Simulation summary

At the SevenNet-l3i5 (machine-learned potential) level, Zr8NiPtAl2 (space group P422) shows a highest zone-centre vibration of the computed cell of 346.2 cm⁻¹.
According to DFT-PBEsol, TaNi4Zn (space group F-43m) has a highest zone-centre vibration of the computed cell of 436.9 cm⁻¹, a Poisson's ratio (Hill average) of 0.308, a longitudinal speed of sound in a polycrystal of 5.625 km/s, a transverse speed of sound in a polycrystal of 2.960 km/s and an elastic Debye temperature of 431.6 K.